At the r²SCAN+D4 level, Li₂Se in Pnma shows a density ρ of 3.11 g/cm3. Experimentally, Li2Se (fluorite, Fm-3m) has a density of 2.83 g/cm³ (X-ray).
At the r²SCAN+rVV10 level, Ge2(SH)2S3 in Fdd2 shows a calculated min. direct gap of 3.25 eV.
At the Boltzmann equation in r²SCAN, with Sc's mass set to 88.9 level, wolframite-type ScTaO4 in P2/c (temperature: 300, mass of: Sc, mass: 88.9) shows a Tr(κ_ph)/3 at T = 300 K from the phonon Boltzmann equation at the r2SCAN level, with one atomic species assigned a different mass of 9.90 W/(m K), a maximum directional κ_L at 300 K from the r2SCAN phonon Boltzmann transport equation with one element's mass modified of 12.67 W/(m K), a lowest directional κ_L at 300 K (r2SCAN, phonon BTE, mass of one element altered) of 7.16 W/(m K), a lattice thermal conductivity anisotropy κ_max/κ_min at 300 K with one element's mass changed (BTE, r2SCAN) of 1.77, a r2SCAN BTE isotope-pure κ_ph at T = 300 K, averaged over directions, with one element assigned a different mass of 9.91 W/(m K) and a mean relative phonon linewidth at 300 K (BTE, r2SCAN, one element's mass changed) of 1.6 %.
At the DFT-r2SCAN level, ZnIn2SiP4 in I-42m shows a calculated band gap of 1.88 eV.
According to r²SCAN's bands fitted to HSE06's (with spin-orbit coupling), beta-TeO₂ in Pbca (temperature: 300, bands: hse06, carriers: holes, doping: 19) has a bandgap of the input band structure (HSE06 with SOC) of 3.34 eV.
According to DFT-PBE, Ni₂ZrTe₂ in P3̄m1 has an enthalpy of formation of -0.50 eV per atom.
According to DFT-PBEsol, Li₃Ag₃In₂ in R3m has a bulk resistivity at room temperature of 9.8 μΩ cm.
At the a symmetry test for piezoelectricity level, ZrO(SO4) in P4/nmm shows a highest thin-film figure of merit for energy harvesting (e31,f²/ε) of 0.0 GPa, a hydrostatic piezoelectric coefficient d_h of 0.0 pC/N, a largest shear piezoelectric strain constant of 0.0 pC/N and a maximum thickness-shear mode (TSM) coupling k² of 0.0 %.
According to r²SCAN+rVV10, Cs₂PbGeBr₆ in P4mm has an average volume per atom of 37.4 Å^3/atom.
At the DFT-r2SCAN level, Rb2ScOF3 in Immm shows an enthalpy of formation of -3.37 eV per atom.
At the DFT-HSE06 level, Y₂TeF₄ in R3̄m shows a calculated min. direct gap of 3.15 eV.
According to DFT-r2SCAN, vacancy-ordered double perovskite K₂PtBr₆ has an enthalpy of formation of -1.16 eV per atom. Experiment gives it a formation enthalpy of -1033.4 kJ/mol, or -1.1901 eV/atom (single crystal, 298 K).